Crystal & Symmetry & System & expt. & Functional & Remark & Result \\
\hline
cubic niobium monocarbide & - & - & formation enthalpy = -33.7 kcal/mol (cubic face-centered) & r²SCAN & - & formation energy from the elements -0.70 eV/atom \\
rock-salt TiN & Fm-3m & - & - & PBEsol & without LO-TO splitting & top zone-centre optical mode 534 1/cm \\
monoclinic B$_{4}$NP$_{3}$ & Cm, no. 8 & - & - & PBEsol & - & V/N 10.1 Å^3/atom \\
zinc-blende ZnS & F-43m & +2% uniaxial strain along [110], other dimensions held & unstrained ZnS (sphalerite, F-43m): band gap = 3.6 eV & PBE+D3 & - & calculated E$_{gap}$ 2.27 eV \\